First-principles data

According to CCSD(T)//ωB97X-D3(BJ), the protonolysis reaction Zr(OH)2F2(g) + H2O(g) → Zr(OH)3F(g) + HF(g) (remark: the same calculation in ωB97M-V missed its lab check on transition metals' reaction enthalpies) has an enthalpy of reaction at 298 K of 47.4 kJ/mol.

At the rev-vdW-DF2 level, solid-state Hf(C14H18)2 (crystal of discrete molecules, C2221, 8 f.u. per primitive cell) shows a calculated density of 1.672 g/cc, a shortest of the three unit-cell edge lengths of 17.036 Å, a median of the three unit-cell edge lengths of 18.554 Å and a longest unit-cell edge of 27.697 Å.

According to RPBE on r2SCAN geometries, Ca migration by the vacancy mechanism in NbC (Fm-3m) (on Nb's site, paired with a vacancy of Nb) (remark: not checked against measurements; the ideal crystal is unstable in this method; activation energies built on it missed their lab check) has a barrier to long-range 3D migration of 4.77 eV and a highest transition-state energy among the impurity hops, referenced to the ground-state impurity–vacancy complex of 3.51 eV.

According to RPBE, a lone Ta ad-atom on Mo(211) (remark: the same calculation in r2SCAN+rVV10 missed its lab check on metal adatoms) has an adatom adsorption energy, E_ads = E(slab+atom) − E(slab) − E(atom) of -6.822 eV.

At the r2SCAN+rVV10 level, one Se atom on free-standing monolayer h-BN with a tetravacancy centred on a missing N (the N and its three neighbours) whose 6 edge atoms are O (at its landing site) shows a total m_spin of 2 Bohr magnetons.

At the r2SCAN ΔSCF level, an O atom (bonded to 2 Zr at 2.17 to 2.28 Å, 1 Hf at 2.21 Å and 1 La at 2.54 Å; bonded to the added La; 4.0 Å into the orthorhombic Hf0.5Zr0.5O2 from the electrode's outer plane that the polarization points towards) at La on Hf's site (2.4 Å into the orthorhombic Hf0.5Zr0.5O2 from the electrode's outer plane that the polarization points towards) in a stack of o-phase Hf0.5Zr0.5O2 with W(001) top and bottom electrodes (remark: atoms' shifts narrowly missed their lab check; one small model of the interface; the oxide's binding energies are probably too high) shows an O 1s BE (vs. EF, calibrated to one measured line) of 530.92 eV.

According to r2SCAN, a Ga atom (bonded to 4 O; 3.65 Å from the defect) at an O vacancy holding one H (charge +1; as H on metal; the missing O was bonded to 2 In and 2 Ga; nearest metals Ga at 1.9 Å, In at 2.3 Å, Ga at 2.4 Å, In at 2.5 Å and Ga at 3.4 Å) in amorphous ternary oxide containing indium and gallium in a mole ratio of 3 to 1 (remark: not checked against measurements; a learned potential made the glass; the structure isn't a minimum in HSE06; includes a lasting rearrangement of the glass; without the cell's charged background, about 0.2 eV higher per unit of positive charge; with the core hole its sign may differ) has an initial-state ΔBE(Ga 1s) vs. the Ga mean in the defect-free film of 0.16 eV and a Ga 1s BE shift (initial state only, same atom, defective minus pristine) of 0.23 eV.

At the PBEsol level, polar orthorhombic (Pca21) Hf0.5Zr0.5O2 with Sc on 6.25% of the cation sites and H on 3.12% of the anion sites (stress-free, one quasi-random Hf15Zr15Sc2O62H2 cell, uniform polarization reversal through the tetragonal structure) (remark: not checked against measurements) shows a polarisation switching barrier of 55.7 meV per formula unit, an E_reversed − E_initial (dopants fixed in place) of 7.1 meV per formula unit and a ferroelectric polarization Ps along c, half of the total reversal 2P_s of 51.9 μC/cm2.

At the r2SCAN+rVV10 level, initially unpassivated 4H-SiC(11-20) with 7.5 nm⁻² adsorbed S (simulation cell with a 1.07 nm² cross-section parallel to the surface) (remark: from a provisional projection) shows a mean S-Si ICOHP for added S bonded to 1 C and 1 Si of -4.67 eV, a mean S-Si bond order ICOBI for added S bonded to 1 C and 1 Si of 0.72, a mean C–S ICOHP for added S bonded to 1 C and 1 Si of -7.10 eV and a mean S-C bond order ICOBI for added S bonded to 1 C and 1 Si of 0.96.

At the rev-vdW-DF2 level, TiCpCl3 adsorbed on Al-terminated Al3Ti(110) precovered with 17.1 Al per nm² (1.4 nm² of surface per periodic cell) shows a d_min(Cl–Al), adsorbate Cl to surface Al of 2.47 Å, a max. Ti-C bond length (adsorbate) of 2.38 Å, a longest intra-adsorbate C-C bond length of 1.42 Å and a max. Ti-Cl bond length (adsorbate) of 2.37 Å.

At the r2SCAN+rVV10 level, an O atom (bonded to 2 Ge of the surface) of reacted N2O (split into N2 (with no bond to the surface) and O (on Ge)) on Ge(100)-(2×1) with one OH and one H coadsorbed on each dimer in a non-alternating arrangement along the row (0.78 nm⁻² coverage) (remark: other products may be lower) shows an O–Ge bond length to the surface of 1.79 Å and a vertical offset Δz from the highest non-H atom of the pre-adsorption surface of -0.8 Å.

At the rev-vdW-DF2 level, Si2Cl6 adsorbed on Si-terminated CoSi2(111) precovered with 8.1 Cl per nm² (1.12 nm² of surface per periodic cell) (remark: the surface itself rearranges) shows an adsorbate Cl–Si bond length of 2.05 Å and an intra-adsorbate Si–Si bond length of 2.34 Å.

According to r2SCAN-D4/SMD//B3LYP-D4 with no outer waters, the formation of [Rh(SO4)(H2O)5]⁺ and H2O from [Rh(H2O)6]³⁺ and SO4²⁻ in aqueous solution (ligand, in any protonation state: sulfate) (remark: the same calculation in ωB97M-V/SMD missed its lab check; the method's mean absolute error on like measurements is 10.1 log units) has a common logarithm of the equilibrium binding constant at 25 °C of 23.1.

At the r2SCAN level, a Zn atom (bonded to 5 O; 2.84 Å from the defect) at an O vacancy holding two H (charge +2; as one H on metal and a hydroxyl; the missing O was bonded to 1 In, 2 Ga and 1 Zn; nearest metals Ga at 1.8 Å, Ga at 2.3 Å, In at 2.4 Å, Zn at 2.8 Å and Ga at 3.4 Å) in amorphous In-Ga-Zn oxide (In:Ga:Zn = 2:3:1) (remark: not checked against measurements; a learned potential made the glass; without the cell's charged background, about 0.2 eV higher per unit of positive charge; with the core hole its sign may differ) shows an initial-state ΔBE(Zn 1s) vs. the Zn mean in the defect-free film of -0.02 eV and a Zn 1s BE shift (initial state only, same atom, defective minus pristine) of 0.50 eV.

According to PBEsol on HSE06 geometries, an O monovacancy paired with an Al dopant on a Ti site (V_O–Al_Ti) in antiferrodistortive TiSrO3 (charge +2, spin 1/2, on the O site with 4 Sr and 2 Ti at a mean 2.49 Å, about C1 symmetry, nucleus: Sr with 12 O at 2.65 to 2.91 Å, 2.79 Å from the atom with the most spin) (remark: some of the distortion may be the host's own; the isotropic part lacks core polarization) has an a_iso(⁸⁷Sr) of 2.53 MHz and an axial hyperfine constant b(⁸⁷Sr) (with A∥ = a + 2b) of 0.11 MHz.

At the ωB97X-D3(BJ) level, the gas-phase ligand exchange Al(CH3CH(CH3)O)(CH3)2 + Ga(CH3)3 → Al(CH3)3 + Ga(CH3CH(CH3)O)(CH3)2 shows a new Al–C bond length in the first product of 1.96 Å, a Mayer bond order of the first product's new aluminum–carbon bond of 1.06, a Hirshfeld partial charge on the Al atom of the first product of 0.59 e, a Ga-O distance (new bond, second product) of 1.80 Å, a MBO of the newly formed Ga–O bond in product 2 of 1.02 and a Hirshfeld charge of the gallium atom in the second product of 0.55 e.

According to rev-vdW-DF2, the reaction Ru(cod)(CO)3* → Ru(CO)3* + cod* on Ru(0001) precovered with 7.5 O per nm² (1.59 nm² cell, cod: 1,5-cyclooctadiene) (remark: this method missed its lab check on clean surfaces' barriers; the barrier may be far too high, as the path may not begin at the reactant's lowest pose; only an estimate, as no saddle converged) has an apparent activation barrier, referenced to the gas-phase reactant of -0.87 eV and a coverage-induced shift of the transition-state energy from its clean-surface value, both relative to the gas phase of 1.04 eV.

At the r2SCAN level, Ta2Si (I4/mcm) (remark: not checked against measurements) shows a bulk ballistic G/A along [010] (T = 300 K) of 0.412 ×10¹⁵ S/m².

According to LC-ωPBE-D3(BJ)/SMD//B3LYP-D4, the cleavage of the Y–O bond of the yttrium silicate cluster model Y(OH)2(H2O)-OSi(OH)3 by OH⁻ in water (with 3 extra water molecules treated explicitly, 1 mol L⁻¹ etchant, via hydrolysis) (remark: this method missed its lab check; includes the metal's uptake of water; the metal may hold too few waters; forms with a further bridge, which can be much lower, were left out) has a relative free energy of the product complex (PC) at 25 °C, with the sum of the isolated reactants set to zero of -42.6 kJ/mol.

At the r2SCAN+rVV10 with HSE06 band edges level, a Sc dopant on a Ge site (Sc_Ge) in ordered GeSe0.75S0.25 (P-1, triclinic) (at the 2i position of the ordered alloy, a site surrounded by 1 S and 2 Se atoms at 2.53 Å on average) (remark: a further charge may be stable; this method missed its lab check) shows a maximum stable charge state, q_max of 1 e and a lowest stable charge state of 0.00 e.

According to rev-vdW-DF2, a bilayer of H-MoSTe (S-Mo-Te from the bottom) on H-MoSTe (Te-Mo-S from the bottom) sliding from AbA BcB to AbA CaC stacking (stacking listed bottom to top, anions in uppercase) (remark: not checked against measurements; sensitive to the choice of valence shells) has a Frenkel-Kontorova shear soliton energy of 0.953 eV/nm, a tensile-type domain boundary energy (Frenkel-Kontorova) of 1.518 eV/nm and a width of a tensile stacking boundary according to the Frenkel-Kontorova model of 5.67 nm.

At the r2SCAN+rVV10 with HSE06 band edges level, a Sn dopant on a Sb site (Sn_Sb) in stibnite Sb2S3 (Pnma, orthorhombic) (substitutional on Wyckoff site 4c, surrounded by 5 sulfur atoms at a mean 2.70 Å, atoms taken from and returned to the pure elements) (remark: not checked against measurements) shows a formation energy with the Fermi level at midgap of -0.18 eV and a favored charge state for the Fermi level at the gap center of -1 e.

At the LAK on r2SCAN geometries level, an O atom (bonded to 2 Ga and 1 Zn; 3.47 Å from the defect) at interstitial H (charge -1; as H on metal; nearest metals Ga at 1.5 Å, Zn at 2.1 Å, Ga at 2.7 Å, Zn at 2.9 Å and Ga at 3.1 Å) in amorphous ternary oxide containing gallium and zinc in a mole ratio of 1 to 1 (remark: such values missed their lab check; a learned potential made the glass; usually not the lowest form at this charge) shows an electric quadrupole coupling constant C_Q of the O-17 nucleus of 5.59 MHz.

At the r2SCAN+rVV10 level, the etch step (*N)2SiF2 + HF(g) + H2O(g) → (*N)SiF3 + *NH + H2O(g) (HF breaking the Si-N back bond, with H2O as the proton's relay; once the site has reacted with 1 HF) on β-Si3N4(10-10) with 4.5 × 10¹⁴ NH2/cm² and 4.5 × 10¹⁴ NH/cm² (computational cell spanning 1.32 nm² in the surface plane) shows a top of the slab's occupied states relative to vacuum at the end of the step, with any evolved gas removed of -5.11 eV, a vacuum-aligned lowest unoccupied level of the product slab, free of gaseous products of -0.94 eV and a change in supercell dipole along the outward surface normal, from the pre-reaction surface to the post-reaction surface free of gaseous products of -0.09 e Å.

At the r2SCAN+rVV10 level, SiCl2 adsorbed on H-terminated Si(111), with one H on each top Si atom (non-dissociative adsorption, θ = 0.87 nm⁻²) (remark: not checked against measurements) shows an Ead (negative values indicate attraction to the surface) of -0.40 eV.

At the HSE06 on r2SCAN geometries level, an O atom (bonded to 3 Ga; 3.93 Å from the defect) at interstitial H (charge -1; as a hydroxyl; nearest metals Ga at 2.6 Å, In at 2.7 Å, Ga at 2.8 Å, Ga at 2.9 Å and Ga at 3.2 Å) in amorphous In-Ga oxide (In:Ga = 1:5) (remark: such values missed their lab check; a learned potential made the glass; metals trap two of the electrons, and in HSE06 such forms are almost never as stable as charge +1; includes a lasting rearrangement of the glass) shows an electric quadrupole coupling constant C_Q of the O-17 nucleus of 5.82 MHz.

At the r2SCAN+rVV10 level, NH2 adsorbed on Cu(100), with half a layer of Cl in fourfold hollows (c(2×2)) (coverage 0.99 per nm², intact) (remark: a bond of the surface opens) shows a d_min(N_ads-Cu_surf) of 1.93 Å, a shortest H-bond distance r(H···Cl), adsorbate N-H donor of 2.24 Å and a largest-magnitude change in N-H bond length on adsorption (signed) of -0.015 Å.

According to LAK on r2SCAN geometries, an O atom (bonded to 1 In, 1 Ga and 1 Zn; 2.89 Å from the defect) at an O vacancy with one H 2.2 Å away (charge -1; as H on metal; the missing O was bonded to 1 In, 1 Ga and 2 Zn; the metals nearest to the vacant site are Zn at 1.4 Å, Ga at 1.5 Å, Zn at 2.0 Å, In at 2.4 Å and Zn at 3.4 Å) in amorphous mixed oxide of indium, gallium and zinc in the atomic proportions 4:2:3 (remark: such values missed their lab check; a learned potential made the glass; it may ionize in a larger cell; metals trap two of the electrons, and in HSE06 such forms are almost never as stable as charge +1) has an electric quadrupole coupling constant C_Q of the O-17 nucleus of 5.20 MHz.

At the r2SCAN level, heavily La-doped ZnO (P6₃mc) at a doping level of 5.9×10²⁰ cm⁻³ (1.39% of Zn replaced) (regularly spaced neutral dopants, constrained to the pristine r2SCAN cell, no SO coupling) (remark: not checked against measurements) shows an EF relative to the CB edge (undoped host, rigid bands, equal number of added electrons) of 0.869 eV and a DOS at the Fermi level in the rigid-band approximation (undoped host, same electron density) of 1.4e+21 per eV per cm³.

According to HSE06 on r2SCAN geometries, an O atom (bonded to 2 In and 2 Zn; 3.86 Å from the defect) at interstitial H (charge +1; as a hydroxyl; nearest metals Zn at 2.4 Å, Ga at 2.5 Å, In at 2.7 Å, In at 2.7 Å and In at 3.0 Å) in amorphous In-Ga-Zn oxide (In:Ga:Zn = 5:1:6) (remark: such values missed their lab check; a learned potential made the glass; includes a lasting rearrangement of the glass) has an electric quadrupole coupling constant C_Q of the O-17 nucleus of 2.45 MHz.

According to HISS, a Bi dopant on a Hf site (Bi_Hf) in hafnon (HfSiO4) (μ_tot(q = 0) = 1 μB, μ_tot(q = -1) = 0 μB) (remark: this method missed its lab check) has a (0/-) acceptor level above the valence band of 2.55 eV and a (0/-) acceptor level below the conduction band of 5.66 eV.

At the optB88-vdW//rev-vdW-DF2 level, the reaction Ni(CH2CHCH2)2* → Ni(CH2CHCH2)(CH2CHCH)* + H* on Ni-terminated δ-Ni2Si(100) (axes b < a < c) precovered with 22.9 Ni per nm² (1.05 nm² cell) (remark: the same calculation in rev-vdW-DF2 missed its lab check on clean surfaces' barriers; the program warned about an electronic state) shows an apparent activation barrier, referenced to the gas-phase reactant of -3.08 eV and a coverage-induced shift of the transition-state energy from its clean-surface value, both relative to the gas phase of -0.98 eV.